Calculations on Ga2Al7P3As6 in Cm (-4.5% uniaxial strain parallel to [100]) with PBEsol yield a maximum distance from As to its first-shell neighbors of 2.452 Å and a mean transverse strain ε_trans of 1.219 %.
With PBEsol, we obtain for LiLaVAs2 in Pmmm (+3.6% biaxial strain in the (100) plane) a maximum distance from As to its first-shell neighbors of 3.229 Å and a perpendicular strain ε⊥ along the (100) normal of -2.358 %.
With r²SCAN, we obtain for B3PAs2 in Imm2 a maximum distance from As to its first-shell neighbors of 2.077 Å.
With PBEsol, we obtain for AlGa2As3 in Imm2 (ε_biax = -2% in the (001) plane) a maximum distance from As to its first-shell neighbors of 2.443 Å and a perpendicular strain ε⊥ along the (001) normal of 1.859 %.
With PBE, we obtain for Nb2AsP in Pc (-1.5% biaxial strain in the (001) plane) a maximum distance from As to its first-shell neighbors of 2.599 Å and a perpendicular strain ε⊥ along the (001) normal of 1.536 %.
With PBEsol, we obtain for Al2GaLa2As in Imm2 (ε_biax = +2.4% in the (001) plane) a maximum distance from As to its first-shell neighbors of 2.536 Å and a perpendicular strain ε⊥ along the (001) normal of -1.448 %.
With r²SCAN, we obtain for ordered In0.25Al0.75P0.5As0.5 in Pmm2 (-1.6% uniaxial strain parallel to [100]) a maximum distance from As to its first-shell neighbors of 2.588 Å and a mean transverse strain ε_trans of 0.401 %.
With r²SCAN, we obtain for Cu6SbAsSe8 in Amm2 a maximum distance from As to its first-shell neighbors of 2.484 Å.